bare Si(001)-(2×1) surface, biaxial strain +3.0%, neutral In atom on Si's site, in-plane supercell area 2.51 nm²
functional: rev-vdW-DF2//r2SCAN+rVV10
remark: r2SCAN+rVV10 missed its lab check; a bare dimer is flat rather than buckled in some state; a structure isn't fully relaxed; includes a rearrangement of the surface; on this stretched face a flat dimer may be lower; the reference has a trapped carrier, so it depends on that one's depth
segregation energy to the 4th atomic layer from the 9th, under a dimer row (negative = energetically favored): -1.49 eV